HfNbCN (space group P3m1); DFT (LDA); average DOS within approximately ±0.4 eV of the Fermi level: 0.342 states/eV per atom